ZnSbSe (Pmn21)
functional: rev-vdW-DF2
electronic DOS in a window of about ±0.2 eV centered on the Fermi energy: 0.327 states/eV per atom

trigonal RbCu3TeSe (P3m1, no. 156)
functional: PBEsol
formation enthalpy: -0.27 eV/atom

hexagonal TeAsCl (P6_3mc, no. 186), +1.2% uniaxial deformation along [1-100]
functional: r2SCAN+D3(BJ)
remark: without LO-TO splitting
highest optical phonon frequency at Γ: 261 1/cm

Rh2O3(II)-type indium sesquioxide, +1.5% uniaxial deformation along [010]
functional: r2SCAN
lowest optical-branch frequency at the BZ center (negative for an imaginary mode): 96.84 1/cm
mean high-frequency relative permittivity: 4.713
long-wavelength index of refraction (isotropic average): 2.171
expt.: unstrained In2O3 (Ia-3): electronic permittivity 3.95, refractive index 1.95 (at 1250 nm)

BaCu4As2 (Cmmm)
functional: LDA
electronic DOS in a window of about ±0.2 eV centered on the Fermi energy: 0.377 states/eV per atom

tetragonal Sr2TeH2 (I4/mmm, no. 139)
functional: MS2
remark: doubtful
electron effective mass: 0.42 mₑ

orthorhombic Ti3MoCN3 (Pmm2, no. 25)
functional: SevenNet-l3i5 (machine-learned potential)
G_H: 76.25 GPa
VRH Young's modulus: 209.4 GPa
ν_VRH: 0.373
isotropic aggregate V_P: 7.852 km s⁻¹
transverse sound velocity v_t of the polycrystalline aggregate: 3.529 km s⁻¹
elastic-constant Debye temperature T_D: 550.9 K

Y2ScPt6Pd3 (C2/m), -1.5% biaxial strain in the (010) plane
functional: PBEsol
lowest optical-branch frequency at the BZ center (negative for an imaginary mode): 83.48 1/cm

orthorhombic IrPt3 (Pmmm, no. 47)
functional: r2SCAN-L
volume per atom: 15.4 Å^3/atom

Ti2CuAl (Amm2)
functional: r2SCAN
formation enthalpy: -0.22 eV/atom

tetragonal TaTiSi (I4/mmm, no. 139)
functional: PBEsol
incompressibility: 186 GPa

trigonal ordered Ta0.5Nb0.5TiC (P3m1, no. 156)
functional: TPSS
calculated band gap: 0.00 eV